Q: What does EAM (force field) give for AgCu8 (C2/m)?
A: The energy relative to the P-31m structure is -4.38 meV/atom.

Task: estimate the LDA result for Cr2N (P42/mnm) (remark: doubtful: it includes the strain energy of another functional's geometry).
Answer: energy relative to the P-31m structure 78.53 meV/atom